{"formula": "aqueous cleavage of the Si-H bond of SiH(SiH3)2-H (a cluster model of silicon) by HF with HCl", "case": "3 more waters included explicitly, 1 mol dm⁻³ etchant with its components already associated, proceeds directly with no adduct", "xc": "ωB97M-V/C-PCM//B3LYP-D4", "remark": "this method missed its lab check; the change with temperature is unreliable", "log10 of the Eyring rate per bond in s⁻¹ (80 °C, 1 mol/L of preassociated etchant)": -4.0}
{"formula": "Si-Ge bond oxidation in an aqueous medium with H2O2 as the oxidizing agent (SiGe represented by a SiH(OH)2-GeH3 cluster)", "case": "with 3 extra water molecules treated explicitly, 1 mol L⁻¹ etchant, oxidation via a multistep mechanism", "xc": "LC-ωPBE-D3(BJ)/SMD//B3LYP-D4", "remark": "this method missed its lab check; the change with temperature is unreliable; ωB97M-V's barriers for Ge and SiGe are far above those from measured etch rates", "log10 of the Eyring rate per bond in s⁻¹ (80 °C, 1 mol/L of etchant)": -6.1}
{"formula": "Si-Si oxidation in the SiH(SiH3)(OH)-SiH3 silicon cluster model by H2O2(aq)", "case": "microsolvated by 3 additional waters, 1 mol/L etchant, concerted oxidation", "xc": "PBE0-D3(BJ)/SMD//B3LYP-D4", "remark": "this method missed its lab check; the change with temperature is unreliable; a lower path may exist", "log10 of the Eyring rate per bond in s⁻¹ (80 °C, 1 mol/L of etchant)": -2.8}
{"formula": "combined attack of HF and H3O⁺ on Si(OH)2F-OH with Si–O bond breaking in aqueous medium", "case": "microsolvated by 3 additional H2O, c(preassociated etchant) = 1 mol/L, associative path", "xc": "PBE0-D3(BJ)/SMD//B3LYP-D4", "remark": "this method missed its lab check; the change with temperature is unreliable", "log10 of the Eyring rate per bond in s⁻¹ (80 °C, 1 mol/L of preassociated etchant)": 4.0}
{"formula": "the aqueous cleavage of the Si-Cl bond of Si(SiH3)3-Cl (a cluster model of silicon after a halogen's etch) by HF", "case": "3 further explicit waters, etchant at 1 mol/L, associative path", "xc": "DLPNO-CCSD(T)/CBS//B3LYP-D4 plus ωB97M-V/SMD solvation", "remark": "this method missed its lab check; the change with temperature is unreliable; rough, as its top isn't a saddle; a lower path may exist", "log10 of the Eyring rate per bond in s⁻¹ (80 °C, 1 mol/L of etchant)": 0.5}
{"formula": "the aqueous cleavage of the Si-O bond of Si(CH3)3-OSi(OH)3 (a cluster model of a silylated oxide or low-k film) by water (helped by F⁻)", "case": "3 further explicit waters, etchant at 1 mol/L, direct path with no adduct", "xc": "ωB97M-V/C-PCM//B3LYP-D4", "remark": "this method missed its lab check; the change with temperature is unreliable", "log10 of the Eyring rate per bond in s⁻¹ (80 °C, 1 mol/L of etchant)": -5.3}
{"formula": "the aqueous cleavage of the Zr-O bond of Zr(OH)3-OSi(OH)3 (a cluster model of a silicate of Zr) by water", "case": "3 further explicit waters, in pure water, hydrolysis", "xc": "LC-ωPBE-D3(BJ)/SMD//B3LYP-D4", "remark": "this method missed its lab check; the change with temperature is unreliable; the metal has fewer neighbors than in many solids, so may react far more easily than its film; the metal may hold too few waters; ωB97M-V's barriers on metals are below measured ones; forms with a further bridge, which can be much lower, were left out", "log10 of the Eyring rate per bond in s⁻¹ (80 °C, in pure water)": 5.3, "log10 of the Eyring rate per bond in s⁻¹ (160 °C, in pure water)": 6.4}
{"formula": "the aqueous cleavage of the Si-N bond of Si(NHSiH3)3-NH2 (a cluster model of silicon nitride) by H3PO4 with H3O⁺", "case": "3 further explicit waters, etchant at 1 mol/L, its parts already together, associative path", "xc": "r²SCAN-D4/SMD//B3LYP-D4", "remark": "this method missed its lab check; the change with temperature is unreliable; ωB97M-V's Si-N barriers are far below those from measured etch rates", "log10 of the Eyring rate per bond in s⁻¹ (80 °C, 1 mol/L of preassociated etchant)": 10.5, "log10 of the Eyring rate per bond in s⁻¹ (160 °C, 1 mol/L of preassociated etchant)": 10.8}
{"formula": "aqueous cleavage of the Sn-O bond of Sn(OH)3-OGa(OH)2(H2O) (a cluster model of an oxide of In, Ga, Zn or Sn, such as IGZO or ITO) by HF with H3O⁺", "case": "3 extra explicit H2O, [preassociated etchant] = 1 M, via initial coordination of the entering group to the metal", "xc": "ωB97M-V/C-PCM//B3LYP-D4", "remark": "this method missed its lab check; the change with temperature is unreliable; the metal has fewer neighbors than in many solids, so may react far more easily than its film; the metal may hold too few waters; ωB97M-V's barriers on metals are below measured ones; forms with a further bridge, which can be much lower, were left out", "log10 of the Eyring rate per bond in s⁻¹ (80 °C, 1 mol/L of preassociated etchant)": 2.1}
{"formula": "the aqueous cleavage of the Si-O bond of Si(NH2)3-OSiH3 (a cluster model of silicon oxynitride) by H3PO4", "case": "3 further explicit waters, etchant at 1 mol/L, associative path", "xc": "ωB97M-V/C-PCM//B3LYP-D4", "remark": "this method missed its lab check; the change with temperature is unreliable; probably overstates the barrier, as another protonated group would leave first", "log10 of the Eyring rate per bond in s⁻¹ (80 °C, 1 mol/L of etchant)": -3.4, "log10 of the Eyring rate per bond in s⁻¹ (160 °C, 1 mol/L of etchant)": -0.4}
{"formula": "HF-assisted water attack on SiH2(SiH3)–Br (molecular model of halogen-etched silicon) with Si–Br bond rupture in aqueous solution", "case": "3 additional explicit water molecules, 1 M etchant, associative mechanism", "xc": "ωB97M-V/C-PCM//B3LYP-D4", "remark": "this method missed its lab check; the change with temperature is unreliable; rough, as its top isn't a saddle", "log10 of the Eyring rate per bond in s⁻¹ (80 °C, 1 mol/L of etchant)": 6.2}
{"formula": "aqueous cleavage of the Si-H bond of Si(OH)-H on an edge of a ten-atom cage cut from silicon and capped with H, as on a (100) face (a cluster model of silicon) by OH⁻", "case": "3 additional explicit water molecules, 1 M etchant, associative mechanism", "xc": "ωB97M-V/C-PCM//B3LYP-D4", "remark": "this method missed its lab check; the change with temperature is unreliable", "log10 of the Eyring rate per bond in s⁻¹ (80 °C, 1 mol/L of etchant)": 3.8}